DFT results

## gold (Au) [Fm3̄m, No. 225], freestanding NW (wire axis ∥ [100], D = 1.07 nm), 21 atoms per unit cell
PBEsol on rescaled r2SCAN geometries results
remark: not checked against measurements
energy ΔE above the bulk crystalline phase (T = 0 K): 0.542 eV/atom
(E − E_bulk)/A at 0 K (A the nominal surface area): 1.35 J/m²

## the gas-phase ion-pair formation e⁻ + InF2I → InFI⁺ + F⁻ + e⁻
r2SCAN-D4//ωB97X-D3(BJ) results
remark: not checked against measurements
thermochemical threshold at 0 K: 9.20 eV

## MnP-type NiSi [Pnma], Al migration by the vacancy mechanism, path: the lowest for long-range travel along one line, on Ni's site, paired with a vacancy of Ni
r2SCAN results
remark: not checked against measurements
E_mig: 2.51 eV

## bilayer of a-HfO₂ on top of a-InGaZnO₄, O atom (bonded to 2 Hf at 2.01 to 2.11 Å and 1 Ga at 2.09 Å; 0.4 Å into the amorphous InGaZnO4 from the interface) in a stack
HSE06 results
remark: one small model of the interface
q_IAO(O) in the ground state: -0.78 e

## Y₃InC [Pm3̄m, No. 221], r²SCAN geometry
LAK + Boltzmann transport with a constant mean free path results
remark: not checked against measurements; its Fermi surface is small, so slight doping could change this greatly
transverse orbital magnetoresistance ratio averaged over three axes for field times mean free path of 100 T nm: 6.4 %
transverse orbital magnetoresistance ratio averaged over three axes for field times mean free path of 1000 T nm: 220 %
longitudinal orbital magnetoresistance Δρ/ρ at Bℓ = 100 T nm, averaged over three axes: 1.4 %
longitudinal orbital magnetoresistance Δρ/ρ at Bℓ = 1000 T nm, averaged over three axes: 12 %

## rearranged form of amorphous SiO2 with F, one impact of a neutral 25 eV Ar atom, incident along the normal, on a line that passes 0.56 Å from F 1.4 Å below the top and 0.92 Å from Si 2.3 Å below the top, slab at 0 K
r2SCAN+rVV10 on r2SCAN geometries results
remark: not checked against measurements; one trajectory, not a mean; a learned potential made the glass
lasting change in total energy on going from the undisturbed target and free incident particle to the relaxed target plus any departed particles at rest: 3.62 eV

## the aqueous cleavage of the Si-N bond of Si(NHSiH3)2(OH)-NHSiH3 (a cluster model of silicon nitride) by NH2OH (by its O), 3 further explicit waters, etchant at 1 mol/L, an alternative to the lowest path found, associative path
PBE0-D3(BJ)/SMD//B3LYP-D4 results
remark: this method missed its lab check; ωB97M-V's Si-N barriers are far below those from measured etch rates
Gibbs energy of activation at 25 °C taken as the largest increase from the reactants or any preceding minimum: 61.7 kJ mol⁻¹

## dissociation of adsorbed AlH₃ into adsorbed AlH₂ and H on Cu(111)
harmonic transition-state theory on rev-vdW-DF2 results
remark: this method missed its lab check on barriers
log10 kf(200 °C) in s⁻¹: 12.9
log10 kf(300 °C) in s⁻¹: 12.9
log10 kf(400 °C) in s⁻¹: 12.9
log10 of the site-normalized backward rate constant in s⁻¹ at unit coverages, 300 °C: 12.2
reactive sticking coefficient at 300 °C (log10): 0.0

## P substituting for Se in free-standing monolayer 2H-MoSe₂
HSE06 results
remark: not checked against measurements
formation energy when neutral (from black P and solid Se): 1.56 eV

## gaseous CH2Cl2, name: dichloromethane
binary-encounter-Bethe (BEB) theory on Hartree-Fock orbitals with an ωB97M-V threshold results
remark: not checked against measurements
electron energy at the ionization cross section maximum: 72 eV

## cadmium(II) telluride (CdTe) [F4̄3m, No. 216], 30° Shockley partials, Burgers vector b = 1/6⟨112⟩, ξ = ⟨110⟩, glide on (111), lowest-energy core configuration among those tried, dipole supercell, d_core–core = 22 Å
dielectric-dependent r2SCAN hybrid on r2SCAN geometries results
remark: the same calculation in HSE06 missed its lab check
E_HOMO − E_VBM(bulk) over both dislocation cores, with bulk Eg = 1.82 eV: 0.39 eV
lowest unoccupied level relative to the bulk VBM (over both cores, bulk band gap 1.82 eV): 1.75 eV

## formation of CH* and O* from HCO* on the Co/Si-terminated CoSi(100) slab at an initial coverage of 13.7 Si* per nm², simulation cell of 1.17 nm² in the surface plane
rev-vdW-DF2 results
remark: this method missed its lab check on clean surfaces' barriers; the surface itself rearranges; the barrier may be far too high, as the path may not begin at the reactant's lowest pose
ETS − EIS, with the adsorbed reactant as initial state: 1.42 eV